Simulation summary

crystal & symmetry & method & mean interatomic distance between nickel and its 12 nearest neighbouring atoms [Å] & mean interatomic distance between palladium and its 12 nearest neighbouring atoms [Å] \\
\hline
Co$_{2}$FeNiPd$_{4}$ & Pm & GGA-PBEsol & 2.631 & 2.639 \\